Simulation summary

SSnTe2Tl2 (No. 156)
functional: rev-vdW-DF2
DOS near E_F (about ±0.2 eV): 0.742 states/eV per atom

NiRu5 (No. 123), with the lattice vectors of Fe5Ni
functional: HSE06 hybrid DFT
DOS near E_F (about ±0.2 eV): 0.802 states/eV per atom

TiAu2 (I4/mmm), -2.4% biaxial strain in the (100) plane
functional: r²SCAN+D3(BJ)
DOS near E_F (about ±0.2 eV): 0.445 states/eV per atom
mean Fermi velocity ⟨v_F⟩: 3.101 10⁵ m/s
spin polarisation of the electronic states near the Fermi level: 35.50 %
largest single-site spin moment (m_max): 0.431 Bohr magnetons

purple plague (AuAl2) (Fm-3m), -1.5% biaxial strain in the (111) plane, other dimensions held
functional: HSEsol+SOC
DOS near E_F (about ±0.2 eV): 0.248 states/eV per atom
mean Fermi velocity ⟨v_F⟩: 11.68 10⁵ m/s
strain-induced change in total energy: 6.775 meV per atom
average in-plane stress (σ_xx + σ_yy)/2 (tensile > 0): -4.362 GPa